Computed values

Crystal; Symmetry; System; Functional; IP [eV]
triclinic Br3 Cs1 In1(010); P-1; 7.5 Å slab; HSE06; 6.28